[r²SCAN] Rh2CuGa [Fm-3m]: crystallographic density Dx = 10.77 g/cm3, E_hull (compound itself excluded from the hull) = -1 meV atom⁻¹, cohesion energy = 4.81 eV per atom, density of states at the Fermi level = 0.80 per eV per atom
[r²SCAN+rVV10] Fe2O3(OH) [P-1]: crystallographic density Dx = 4.51 g/cm3, cohesion energy = 4.79 eV per atom
[r²SCAN] Ba2LaNbO6 [P2_1/c]: crystallographic density Dx = 6.18 g/cm3, cohesion energy = 6.44 eV per atom
[r²SCAN+rVV10] AcSn2Br7 [P21/m]: crystallographic density Dx = 5.39 g/cm3, E_hull (compound itself excluded from the hull) = 11 meV atom⁻¹, cohesion energy = 3.56 eV per atom